DFT-HSE06 predicts that interstitial Ni in 4H-SiC (P63mc) (4H polytype, charge +1, spin 1/2, about Cs symmetry, nucleus: C with 4 Si at 1.85 to 2.00 Å and 1 Ni at 1.95 Å, 1.95 Å from the atom with the most spin, mean of 2 alike) has an A(¹³C) principal value (smallest in magnitude) of -1.38 MHz, an intermediate-magnitude principal value of the ¹³C hyperfine tensor of -2.95 MHz, an A(¹³C) principal value (largest in magnitude) of 15.0 MHz and a core polarisation term of the ¹³C isotropic HFCC of -4.82 MHz. DFT-HSE06 predicts that F on C's site in C (Fd-3m) (charge 0, spin 3/2, about C3v symmetry, nucleus: C with 3 C at 1.47 to 1.48 Å, with the most spin, mean of 3 alike) (remark: a state with opposed spins is lower; not HSE06's ground state) has an A(¹³C) principal value (smallest in magnitude) of 26.0 MHz, an intermediate-magnitude principal value of the ¹³C hyperfine tensor of 26.3 MHz, an A(¹³C) principal value (largest in magnitude) of 110 MHz and a core polarisation term of the ¹³C isotropic HFCC of -32.9 MHz.